Calculated properties

According to MACE-MPA-0+D3(BJ) (machine-learned potential), orthorhombic LuAuOS (No. 67) has an arithmetic mean of the Voigt and Reuss shear moduli of 38.99 GPa, a VRH Young's modulus of 103.0 GPa, a ν (Hill average) of 0.321, an isotropic aggregate VP of 3.675 km/s, a transverse acoustic velocity vT in polycrystalline form of 1.886 km/s and a Debye temperature from elastic wave velocities of 250.1 K.

At the r²SCAN level, monoclinic Ba2HgO2Br2 (No. 12) shows a softest optical mode frequency at q = 0 (negative if unstable) of 61.83 cm-1, an average high-frequency dielectric constant of 3.623 and a directionally averaged long-wavelength refractive index of 1.903.

At the r2SCAN+D4 level, Zn2Al3GaO8 (R-3m) shows an average high-frequency dielectric constant of 3.364, a directionally averaged long-wavelength refractive index of 1.834 and a signed birefringence (nε − nω) of 0.028.

At the vdW-DF2 level, tetragonal MgZn4Se5 (No. 119) (under biaxial strain of -4.5% in the (001) plane) shows a cell volume per atom of 25 Å³ per atom.

At the r²SCAN level, CdAg (I41/amd) shows a density of states within about 0.2 eV of the Fermi energy of 0.264 states/eV per atom, an unscreened plasma energy averaged over polarisation directions of 8.875 eV, an intraband plasma energy for polarisation parallel to the basal plane of 9.119 eV, a c-axis unscreened plasma energy of 8.365 eV, a direction-averaged resistivity scaling figure of merit (ρ0λ) of 9.437 10⁻¹⁶ Ω m² and a product of resistivity and electron mean free path in the ab plane of 9.164 10⁻¹⁶ Ω m².

According to r²SCAN, orthorhombic Li2AgAuSnS4 (No. 23) has a computed minimum direct band gap of 1.362 eV.

According to r²SCAN, BaRaCaSeO6 (F-43m) has a ΔEf of -2.3 eV atom⁻¹.

According to MACE-MPA-0 (machine-learned potential), rhombohedral Y3InO6 (No. 146) has a cell volume per atom of 15 Å³ per atom.

At the HSE level, rhombohedral CsSbSTe (No. 160) shows a conduction-band effective mass of 0.18 m_e.

According to HSE, AgIn2AsTe2 (I-4m2) has a computed minimum direct band gap of 0.482 eV and a hole effective mass mh* harmonically averaged over directions of 0.124 m_e.

At the r²SCAN level, tetragonal Fe3AlSi2 (No. 123) shows an a of 2.758 Å, a unit-cell parameter c of 8.311 Å, a volumetric mass density of 6.584 g/cm³, an average nearest-neighbor distance of 2.361 Å and an avg. distance from Al to its 14 NNs of 2.588 Å.

According to r²SCAN, orthorhombic CaMgC4 (No. 65) has an a of 5.534 Å, a length of lattice vector b of 6.301 Å, a unit-cell parameter c of 5.205 Å, a volumetric mass density of 2.058 g/cm³ and an average nearest-neighbor distance of 1.610 Å.